First-principles data

argutite (GeO₂), Al-on-Ge substitution (Al_{Ge}) by r²SCAN → distance between Al and its nearest neighbor O in the 0 charge state 1.83 Å, Al dopant offset from the lattice site at q = 0 0.08 Å